* triclinic C<sub>18</sub>H<sub>28</sub>Br<sub>2</sub> [P-1]: r2SCAN+rVV10 average Bader charge of C 0.00 e, average Bader charge of H 0.00 e, average Bader charge of Br -0.09 e
* trigonal Ag<sub>6</sub>Br<sub>5</sub>Cl [P3m1]: r2SCAN+rVV10 average Bader charge of Ag 0.46 e, average Bader charge of Br -0.44 e, average Bader charge of Cl -0.56 e
* tetragonal Fe<sub>6</sub>AlSi [P4/mmm]: DFT (r2SCAN) average Bader charge of Fe -0.22 e, average Bader charge of Al 1.53 e, average Bader charge of Si -0.23 e
* orthorhombic Zr<sub>5</sub>Ru<sub>6</sub>Sn [Immm]: DFT (r2SCAN) average Bader charge of Zr 1.59 e, average Bader charge of Ru -1.36 e, average Bader charge of Sn 0.21 e
* triclinic C<sub>15</sub>H<sub>22</sub>O<sub>3</sub> [P1]: r2SCAN+rVV10 average Bader charge of C 0.09 e, average Bader charge of H 0.10 e, average Bader charge of O -1.21 e
* LaMnO3 [C2/c]: r2SCAN+U average Bader charge of La 2.15 e, average Bader charge of Mn 1.79 e, average Bader charge of O -1.31 e
* tetragonal BaSr<sub>3</sub>Bi<sub>2</sub>O [I4mm]: r2SCAN+rVV10 average Bader charge of Ba 1.27 e, average Bader charge of Sr 1.40 e, average Bader charge of Bi -1.97 e, average Bader charge of O -1.55 e
* tetragonal La<sub>6</sub>Ge<sub>3</sub>N<sub>2</sub> [I4/mmm]: DFT (r2SCAN) average Bader charge of La 1.56 e, average Bader charge of Ge -1.94 e, average Bader charge of N -1.77 e
* orthorhombic Zr<sub>2</sub>AlSe [Cmcm]: DFT (r2SCAN) average Bader charge of Zr 1.17 e, average Bader charge of Al -0.99 e, average Bader charge of Se -1.34 e
* monoclinic Zr<sub>2</sub>Ni<sub>2</sub>Zn<sub>3</sub> [C2/m]: DFT (r2SCAN) average Bader charge of Zr 1.48 e, average Bader charge of Ni -1.06 e, average Bader charge of Zn -0.28 e
* monoclinic Ca<sub>3</sub>Hf<sub>2</sub>NbN<sub>6</sub> [C2/m]: DFT (r2SCAN) average Bader charge of Ca 1.40 e, average Bader charge of Hf 2.31 e, average Bader charge of Nb 2.28 e, average Bader charge of N -1.85 e
* orthorhombic Ni<sub>6</sub>Zn<sub>5</sub>Ge [Cmmm]: DFT (r2SCAN) average Bader charge of Ni -0.22 e, average Bader charge of Zn 0.26 e, average Bader charge of Ge 0.05 e